Simulation summary

We ran r²SCAN+rVV10 on an inhibitor layer of (dimethylamino)trimethylsilane (bound by SiMe3(NMe2) → SiC5H14N* + ½ H2) on clean Cu(100) (slab cell with a surface area of 1.01 nm²) (remark: this method missed its lab check on layers' densities and losses) and found that its reaction energy per molecule for raising the grafting density from 0 to 1 nm⁻² is -0.57 eV.

When an ordered monolayer of the amine C12H27N (R-NH2 → RNH2*, R = dodecyl) on unfunctionalized TiN(100) is calculated with optB88-vdW on rev-vdW-DF2 geometries (remark: not checked against measurements; a small difference, which magnifies errors), the reaction energy ΔE_r per molecule inserted into the monolayer (from 3.20 to 3.74 molecules/nm², negative if downhill) is -1.8 eV and the reaction energy ΔE_r per molecule inserted into the monolayer (from 3.74 to 4.48 molecules/nm², negative if downhill) is -2.3 eV.

When an inhibitor layer of HCOOH (bound by HCOOH + OH* → CHO2* + H2O) on OH-terminated amorphous HfO2 (6.7 OH nm⁻²) (slab cell with a surface area of 1.19 nm²) is calculated with optB88-vdW//r²SCAN+rVV10 (remark: r2SCAN+rVV10 missed its lab check on layers' densities and losses; one patch of a glass that a learned potential made), the reaction energy per molecule for raising the grafting density from 0 to 0.8 nm⁻² is -0.54 eV, the reaction energy per molecule for raising the grafting density from 0.8 to 1.7 nm⁻² is -0.47 eV, the reaction energy per molecule for raising the grafting density from 1.7 to 2.5 nm⁻² is -0.63 eV, the reaction energy per molecule for raising the grafting density from 2.5 to 3.3 nm⁻² is -0.29 eV, the reaction energy per molecule for raising the grafting density from 3.3 to 4.2 nm⁻² is -0.72 eV and the reaction energy per molecule for raising the grafting density from 4.2 to 5 nm⁻² is -0.19 eV.

We ran optB88-vdW//r²SCAN+rVV10 on an inhibitor layer of butylphosphonic acid (bound by BuPO3H2 + OH* → PC4H10O3* + H2O) on OH-terminated amorphous Al2O3 (7.2 OH nm⁻²) (slab cell with a surface area of 1.11 nm²) (remark: r2SCAN+rVV10 missed its lab check on layers' densities and losses; one patch of a glass that a learned potential made; the slab has a lower form) and found that its reaction energy per molecule for raising the grafting density from 5.4 to 6.3 nm⁻² is 3.69 eV.

When an inhibitor layer of butanethiol (bound by BuSH → C4H9S* + ½ H2) on clean Ru(0001) (slab cell with a surface area of 1.57 nm²) is calculated with RPBE//r²SCAN+rVV10 (remark: r2SCAN+rVV10 missed its lab check on layers' densities and losses), the reaction energy per molecule for raising the grafting density from 4.4 to 5.1 nm⁻² is 0.33 eV, the reaction energy per molecule for raising the grafting density from 5.1 to 5.7 nm⁻² is 0.21 eV and the reaction energy per molecule for raising the grafting density from 5.7 to 6.3 nm⁻² is 3.10 eV.

We ran rev-vdW-DF2 on an ordered monolayer of the thiol C11H24S (R-SH → RS* + ½ H2, R = undecyl) on clean W(110) (remark: not checked against measurements; a small difference, which magnifies errors) and found that its reaction energy ΔE_r per molecule inserted into the monolayer (from 3.54 to 4.04 molecules/nm², negative if downhill) is -2.3 eV and its reaction energy ΔE_r per molecule inserted into the monolayer (from 4.04 to 4.72 molecules/nm², negative if downhill) is -3.2 eV.

We ran r²SCAN+rVV10 on an inhibitor layer of FC6H4NH2 (bound by FC6H4NH2 → C6H5NF* + H*, opening a bond of the surface) on methylated amorphous SiO2 (a model of SiOCH), with 2.8 Si-CH3 and 1.4 OH per nm² (1.45 nm² cell) (remark: this method missed its lab check on layers' densities and losses; one patch of a glass that a learned potential made; the slab may have a lower form; this layer may not form) and found that its reaction energy per molecule for raising the grafting density from 0 to 0.7 nm⁻² is -0.93 eV, its reaction energy per molecule for raising the grafting density from 0.7 to 1.4 nm⁻² is -0.77 eV, its reaction energy per molecule for raising the grafting density from 1.4 to 2.1 nm⁻² is -0.22 eV, its reaction energy per molecule for raising the grafting density from 2.1 to 2.8 nm⁻² is -0.34 eV, its reaction energy per molecule for raising the grafting density from 2.8 to 3.4 nm⁻² is -0.30 eV and its reaction energy per molecule for raising the grafting density from 3.4 to 4.1 nm⁻² is 0.03 eV.

When an inhibitor layer of thiophene (bound by thiophene → C4H4S*) on bare Mo(110) (1.54 nm² cell) is calculated with optB88-vdW//r²SCAN+rVV10 (remark: r2SCAN+rVV10 missed its lab check on layers' densities and losses; a denser layer of further products may form), the reaction energy per molecule for raising the grafting density from 2 to 2.6 nm⁻² is -3.83 eV.